DFT results

DFT-r2SCAN predicts that KSrCu2P2 (P-3m1) has a V/N of 21.7 Å3/atom.

DFT-r2SCAN gives Pd₃InSnS₂ (R3̄m, No. 166) a V/N of 19.1 Å3/atom.